Calculated properties

| formula | symmetry | system | functional | remark | result |
|---|---|---|---|---|---|
| short-circuited TiN(111)/Hf<sub>0.5</sub>Zr<sub>0.5</sub>O<sub>2</sub>(001)/TiN(111) capacitor with a polar Pca2_1 film and Ti-terminated electrodes | - | 8 cation planes thick, ordered alloy, rock-salt TiN strained to fit the film, abrupt single-domain model, polarization counted from cubic fluorite, with V in place of all the outermost cations and 1/2 O added for each outermost cation at its top interface, polarized toward the top interface | PBEsol on r²SCAN+rVV10 geometries | the same calculation in HSE06 missed its lab check; sensitive to spin | Schottky barrier for electrons Φ<sub>Bn</sub> (P away from the contact) 0.88 eV; electron barrier height for polarization directed toward the interface 1.65 eV; hole Schottky barrier height with polarization pointing away from the interface 3.17 eV; p-type Schottky barrier with polarisation pointing towards the interface 2.41 eV |
| 4H-SiC | P63mc | N on C's site next to O on C's site, on the hexagonal site of C and the hexagonal site of C, net spin 1 μB at charge +2 and 0 μB at charge +1, in a metastable form at charge +1 | r²SCAN + one-dimensional multiphonon theory with HSE06 coupling | the pair isn't bound at some charges; from an extrapolated curve; such values missed their lab check badly, and real capture can be far faster | direct multiphonon hole capture cross-section at 300 K, charge state +1 2.7e-18 cm² |
| SiO<sub>2</sub>(101) (α-cristobalite, 4.9 single silanols/nm²) | - | band of the antisymmetric C-H stretch of CH3 bonded to N (the higher in wavenumber of 2 such; 2 modes per cell) at the reacting site before the step O-Hf(C5H5)(NMe2)(OH)* + H2O → O-Hf(C5H5)(OH)2* + HNMe2 (earlier: HfCp(NMe2)3 binds at O-H and loses NMe2 as HNMe2, then H2O replaces the grafted group's NMe2 with OH, releasing HNMe2), cell area 1.6 nm² | r²SCAN+rVV10 | not checked against measurements | out-of-plane IR intensity per cell 2.1 km/mol |
| CoSi2 | Fm-3m | Ar migration by the interstitial mechanism, at rest Ar takes a site of Co and pushes that atom out, at the highest saddle for diffusion in three dimensions, Ar next to 8 Si and 2 Co, host Co displaced off the lattice sites | r2SCAN meta-GGA | rough, from a coarse k-mesh | V<sub>rel</sub> 31.9 Å3 |
| amorphous In-Ga oxide (In:Ga = 1:5) | - | O atom (of a hydroxyl; neighbours Ga at 1.89 Å (which has 4 O), Ga at 2.00 Å (5 O); H at 0.967 Å; 0.97 Å from the defect) at interstitial H (charge +1; as a hydroxyl; nearest metals Ga at 2.5 Å, Ga at 2.5 Å, Ga at 2.7 Å, Ga at 2.8 Å and Ga at 3.1 Å), 1 eV broadening, energy scale calibrated to ZnO's measured peak | r²SCAN with a full core hole | not checked against measurements; a learned potential made the glass | maximum cross-section σ<sub>max</sub> of the 1st of 4 O K-edge absorption peaks 1.63 Mb; maximum cross-section σ<sub>max</sub> of O K-edge absorption peak 2 of 4 0.74 Mb; maximum cross-section of the 3rd of 4 peaks in the O K-edge absorption spectrum 0.59 Mb; photoabsorption cross-section σ at O K-edge peak 4 of 4 0.54 Mb |
| the reaction Co(acac)3(g) + 1/2 Si2H6(g) → CoSi(s) + 9/2 C2H4(g) + 6 CO(g) + 3 H2(g) | - | acac: acetylacetonate | optB88-vdW//rev-vdW-DF2 | this method missed its lab check, putting depositions too far uphill | ΔE<sub>elec</sub> of reaction 9.68 eV; Gibbs reaction energy at 200 °C, all gases at 1 bar each -0.20 eV; Gibbs reaction energy at 300 °C, all gases at 1 bar each -2.01 eV; Gibbs reaction energy at 400 °C, all gases at 1 bar each -3.80 eV |
| rutile (titanium dioxide) | - | Ni<sub>Ti</sub>, charge +2, spin 1, about Cs symmetry, nucleus: O with 1 Ni at 1.87 Å and 2 Ti at 1.92 to 2.09 Å, 2.62 Å from the atom with the most spin | PBEsol on HSE06 geometries | a lower, rearranged state exists; the ground state is unsure; not a gapped ground state in this method | isotropic part of the ¹⁷O hyperfine tensor -2.17 MHz; anisotropic part b of the ¹⁷O hyperfine interaction (A∥ = a<sub>iso</sub> + 2b) -0.68 MHz; electric quadrupole interaction constant eQV_zz/h of O-17 -7.00 MHz; ∫(ρ↑ − ρ↓) dV over the atom's Voronoi cell 0.027 electrons |
| second saddle point on the aqueous HF pathway for scission of the Si-C bond of Si(OH)<sub>3</sub>-CH<sub>3</sub>, a model cluster for a low-k organosilicate | - | 6 further explicit waters, etchant at 1 mol/L, associative path; at this point: Si-C breaks and 3 H transfers | ωB97M-V/SMD//B3LYP-D4 | - | Wiberg bond index of the Si–C bond to the leaving group 0.38; IAO net charge q(Si) of the central atom 1.87 e; leaving C atom charge (IAO) -0.95 e |